Calculated properties

* Pt2Al3 (space group P-3m1): rev-vdW-DF2 average DOS within approximately ±0.4 eV of the Fermi level 0.190 states/eV per atom
* tetragonal intermetallic CoCu3Al4 (space group P4/mmm), (110)-oriented surface, 6.2 Å film: HSE06 computed band-gap energy 0.00 eV
* tetragonal MgAl2Se4 (magnesium aluminum selenide) (space group I-42m): r2SCAN hole effective mass (harmonic mean over directions) 1.051 m_e, polycrystalline shear modulus in the Voigt-Reuss-Hill approximation 20.88 GPa, modulus of elasticity (Hill average) 53.64 GPa, elastic stiffness constant C11 63.81 GPa, elastic stiffness constant C12 47.04 GPa, elastic stiffness constant C13 26.19 GPa
* tetragonal intermetallic In10Sn4Bi (space group I4/m), (100)-oriented surface, 11.2 Å film: optB88-vdW (remark: doubtful: it includes the strain energy of another functional's geometry) E_surf 0.44 J/m2
* Cu2Ti3O8 (space group C2/m), neutral Ti vacancy (site 1 of 2), 26-atom cell: M08-SO (remark: not the ground state) computed energy of the lowest unoccupied state relative to the highest occupied state 4.099 eV, total magnetization of the cell 0.000 Bohr magnetons, maximum site-projected spin moment 0.030 Bohr magnetons
* tetragonal intermetallic Ca8AuBi5 (space group I-4): PBEsol computed largest eigenvalue gap in the neighborhood of the Fermi level 0.478 eV, computed energy of the lowest unoccupied state relative to the highest occupied state 0.478 eV
* tetragonal Sc4CSb2 (space group I4/mmm), bismuth at the antimony position, 1 in 10: r2SCAN+SOC average DOS within approximately ±0.4 eV of the Fermi level 0.736 states/eV per atom
* GeSi5C5Sn (space group P3), V substituting for Si (site 1 of 3), 1 in 15: LDA total magnetization of the cell 1 Bohr magnetons, maximum site-projected spin moment 0.855 Bohr magnetons
* monoclinic ScBi3O6 (scandium bismuth oxide) (space group P21/c), lead at the bismuth position (6-fold site), 1 in 12: r2SCAN+rVV10 total magnetization of the cell 1 Bohr magnetons, maximum site-projected spin moment 0.190 Bohr magnetons
* Hf3Rh4In (space group R-3m), neutral O interstitial, 32-atom cell, from the pure elements: OFR2 (remark: doubtful: it includes the strain energy of another functional's geometry) formation enthalpy -3.32 eV
* zinc-blende GaP (space group F-43m), chlorine at the phosphorus position, 1 in 16: r2SCAN unit-cell parameter a 5.478 angstrom, average bond length at the dopant site (4 nearest neighbors) 2.651 angstrom, relative variation of the volume per atom 1.450 %
* monoclinic MnBe5Te6 (manganese beryllium telluride) (space group Cm): MACE-MPA-0 (machine-learned potential) formation enthalpy -0.31 eV/atom